Computed values

formula; system; method; remark; result
aqueous Si–O scission in a SiF3-OSi(OH)3 cluster used to model SiO2 (H2O as the attacking species, F⁻ as the assisting anion); 3 additional explicit water molecules, 1 M etchant, associative mechanism; LC-ωPBE-D3(BJ)/SMD//B3LYP-D4; "this method missed its lab check; in ωB97M-V/SMD it lies below a neighboring minimum, so is no barrier from that side"; fourth transition-state free energy with respect to infinitely separated reactants (silicon–oxygen bond cleavage, 25 °C) 11.3 kJ/mol
acid hydrolysis of the Si–N bond in the silicon nitride cluster model SiF3-N(SiH3)2 by H3O⁺ in aqueous solution; 6 additional explicit water molecules, 1 M etchant, associative mechanism; PBE0-D3(BJ)/SMD//B3LYP-D4; "this method missed its lab check; probably too high, as the hydronium must stay beside the bond"; "fourth transition-state free energy with respect to infinitely separated reactants (silicon–nitrogen bond cleavage, 25 °C) 23.7 kJ/mol; Gibbs free energy of the product complex relative to the separated reactants at 25 °C -4.5 kJ/mol"